{"formula": "Bi3Te4", "sg": "R-3m", "xc": "r2SCAN+rVV10", "mass per unit volume [g/cm3]": 7.83, "E_hull (compound itself excluded from the hull) [meV per atom]": 68, "cohesive energy [eV atom⁻¹]": 2.71, "DOS at the Fermi level [per eV per atom]": 0.47}
{"formula": "Gd3ScO6", "sg": "Ia-3", "xc": "r²SCAN", "mass per unit volume [g/cm3]": 6.90, "E_hull (compound itself excluded from the hull) [meV per atom]": 42, "cohesive energy [eV atom⁻¹]": 7.03}
{"formula": "TlAg7Al8S16", "sg": "P1", "case": "no spin", "xc": "r²SCAN", "mass per unit volume [g/cm3]": 4.04, "cohesive energy [eV atom⁻¹]": 3.95}
{"formula": "Mn4FeCo3", "sg": "Immm", "xc": "r²SCAN", "mass per unit volume [g/cm3]": 7.76, "E_hull (compound itself excluded from the hull) [meV per atom]": 58, "cohesive energy [eV atom⁻¹]": 4.14, "DOS at the Fermi level [per eV per atom]": 0.25}